DFT results

According to r²SCAN, InCuS2 (Pnma) has an effective hole mass along the crystallographic c axis of 0.80 m_e, an a-axis hole mass m_h,a of 1.3 m_e and a hole effective mass along the b axis of 1.9 m_e. Experiment gives InCuS2 (roquesite, I-42d) a hole mass of 1.3 m_e (Hall effect).

According to r²SCAN, Rh3La (R-3m) has a density of states at the Fermi level of 0.99 per eV per atom.

At the r²SCAN level, Ga4Zn3MgLa2 (P-4m2) shows a La 5d contribution to N(E_F) in states per eV per La atom of 0.53, a La 4f contribution to N(E_F) in states per eV per La atom of 0.079, a Zn 3d contribution to N(E_F) in states per eV per Zn atom of 0.014, a Ga 4s contribution to N(E_F) in states per eV per Ga atom of 0.030 and a Ga 4p contribution to N(E_F) in states per eV per Ga atom of 0.35.

At the r²SCAN+rVV10 level, InBiSe2 (C2/m) shows a plasma frequency ω_p of 0.57 eV, a √⟨v_F²⟩ of 3.83 ×10⁵ m/s, a ρ·λ of 701 ×10⁻¹⁶ Ω m², a minimum plasma frequency of 0.34 eV, a largest principal value of ω_p of 0.69 eV and a resistivity scaling figure of merit ρλ for the best axis of 468 ×10⁻¹⁶ Ω m².